{"formula": "Si4O5N2 on Si(001)", "case": "Si dangling bond (backed by three Si, a model of the Pb1 centre) near the interface, 1.0 Å into the Si from interface 2, total charge 0, reaction: Si-H + H2O → Si-OH + H2", "xc": "HISS", "remark": "one path at one site in one model; the bonds that change differ from those named; not checked against measurements", "energy of the initial state relative to the neutral passivated site alone and H2O in the gas [eV]": -0.17, "energy of the transition state relative to the neutral passivated site alone and H2O in the gas [eV]": 1.90}
{"formula": "Ge DB backed by three O atoms near the Ge(001)/GeO2 interface", "case": "3.7 Å into the amorphous GeO2 from interface 2, total charge 0, reaction: Ge-H + H2O → Ge-OH + H2", "xc": "r2SCAN+rVV10", "remark": "one path at one site in one model; not checked against measurements", "energy of the initial state relative to the neutral passivated site alone and H2O in the gas [eV]": -0.74, "energy of the transition state relative to the neutral passivated site alone and H2O in the gas [eV]": 1.43}
{"formula": "threefold-coordinated Ga atom with one dangling bond and three N neighbours, near the interface between Al2O3 and Al0.25Ga0.75N(0001)", "case": "0.9 Å into the Al0.25Ga0.75N from interface 1, the Ga face, (0001), of Al0.25Ga0.75N against Al2O3, total charge 0, reaction: Ga-H + H2O → Ga-OH + H2", "xc": "HSE06", "remark": "one path at one site in one model; not checked against measurements", "energy of the initial state relative to the neutral passivated site alone and H2O in the gas [eV]": 0.68, "energy of the transition state relative to the neutral passivated site alone and H2O in the gas [eV]": 1.50}
{"formula": "a C dangling bond (backed by three Si) near the interface of SiO2 on the polar faces of 4H-SiC", "case": "0.8 Å into the 4H-SiC from interface 2, the C face, (000-1), of 4H-SiC against SiO2, total charge 0, reaction: C-H + H2O → C-OH + H2", "xc": "RPBE", "remark": "one path at one site in one model; not checked against measurements", "energy of the initial state relative to the neutral passivated site alone and H2O in the gas [eV]": 1.83, "energy of the transition state relative to the neutral passivated site alone and H2O in the gas [eV]": 5.66, "energy of the final state relative to the neutral passivated site alone and H2O in the gas [eV]": 3.94}
{"formula": "Si2N2O on Si(001)", "case": "Si dangling bond (backed by three Si, a centre of the Pb family) near the interface, 0.8 Å into the Si from interface 1, total charge 0, reaction: Si-H + H2O → Si-OH + H2", "xc": "HSE06", "remark": "one path at one site in one model; the bonds that change differ from those named; not checked against measurements", "energy of the initial state relative to the neutral passivated site alone and H2O in the gas [eV]": 0.20, "energy of the transition state relative to the neutral passivated site alone and H2O in the gas [eV]": 2.30, "energy of the final state relative to the neutral passivated site alone and H2O in the gas [eV]": 0.10}
{"formula": "Si• with Ge, O and Si back bonds near the interface of HfO2/SiO2 on Si0.75Ge0.25(001) coherently strained to Si", "case": "0.6 Å into the Si0.75Ge0.25 from interface 1, the upper (001) face of Si0.75Ge0.25 against SiO2, total charge 0, reaction: Si-H + H2O → Si-OH + H2", "xc": "r2SCAN+rVV10", "remark": "one path at one site in one model; not checked against measurements", "energy of the initial state relative to the neutral passivated site alone and H2O in the gas [eV]": -1.84, "energy of the transition state relative to the neutral passivated site alone and H2O in the gas [eV]": 1.48}
{"formula": "Si(001) surface covered with SiO2", "case": "Si dangling bond (backed by three Si, a model of the Pb1 centre) near the interface, 0.6 Å into the Si from interface 2, total charge 0, reaction: Si-H + H2O → Si-OH + H2", "xc": "RPBE", "remark": "one path at one site in one model; not checked against measurements", "energy of the initial state relative to the neutral passivated site alone and H2O in the gas [eV]": 0.66, "energy of the transition state relative to the neutral passivated site alone and H2O in the gas [eV]": 2.06}
{"formula": "a Si dangling bond (backed by two Si and one O) near the interface of HfO2/SiO2 on Si(001)", "case": "0.6 Å into the Si from interface 1, the upper (001) face of Si against SiO2, total charge 0, reaction: Si-Cl + H2O → Si-OH + HCl", "xc": "HSE06", "remark": "one path at one site in one model; the bonds that change differ from those named; not checked against measurements", "energy of the initial state relative to the neutral passivated site alone and H2O in the gas [eV]": 1.90, "energy of the transition state relative to the neutral passivated site alone and H2O in the gas [eV]": 2.37, "energy of the final state relative to the neutral passivated site alone and H2O in the gas [eV]": -0.77}
{"formula": "SiO2 on strained Si0.75Ge0.25(001), lattice-matched in-plane to Si", "case": "Si dangling bond (backed by two Si and one Ge, a centre of the Pb family) near the interface, 0.9 Å into the Si0.75Ge0.25 from interface 1, total charge 0, reaction: Si-H + H2O → Si-OH + H2", "xc": "r2SCAN+rVV10", "remark": "one path at one site in one model; an end point may not be fully relaxed; the reactants have a lower arrangement; not checked against measurements", "energy of the initial state relative to the neutral passivated site alone and H2O in the gas [eV]": -0.22}
{"formula": "three-coordinated Si defect (2 × Si, 1 × O neighbors) near the interface of Si(001) with Al2O3", "case": "0.6 Å into the Si from interface 1, the upper (001) face of Si against Al2O3, total charge 0, reaction: Si-H + H2O → Si-OH + H2", "xc": "r²SCAN", "remark": "one path at one site in one model; not checked against measurements", "energy of the initial state relative to the neutral passivated site alone and H2O in the gas [eV]": -0.27, "energy of the transition state relative to the neutral passivated site alone and H2O in the gas [eV]": 1.04, "energy of the final state relative to the neutral passivated site alone and H2O in the gas [eV]": -0.26}